Computed values

crystal & case & functional & remark & T$_{min}$ of the ALD window (scan range 50–400 °C) [°C] \\
\hline
thermal ALD of Ir on Ir(111) from Ir(CH2CHCH2)(CO)3, then H2O & doses: 10 Pa for 2 s then 100 Pa for 10 s, with 5 s purges & a mean-field microkinetic model on rev-vdW-DF2 (worse than guessing on published processes) & this model missed its lab check; the model has no sink for the precursor's carbon, so any that stays limits growth; rests on which adsorbates are assumed to crowd each other; the precursor may go on decomposing, so the real window may end far lower; the film may be impure; near this end, growth that counts as self-limited may still rise with the dose & 250 \\